DFT results

formula; space group; system; theory; remark; surface energy γ [J m⁻²]
rock-salt stannous telluride(11-20) surface; -; film thickness 13.3 Å; r²SCAN; doubtful: it includes the strain energy of another functional's geometry; 0.23
Ti2Co3Ga(10-10) surface; No. 164; film thickness 3.5 Å; r²SCAN; doubtful; 2.58
SrNi4P2(110) surface; No. 65; film thickness 14.9 Å; r²SCAN; -; 1.36
YScSb(100) surface; No. 129; film thickness 8.6 Å; r²SCAN; -; 1.23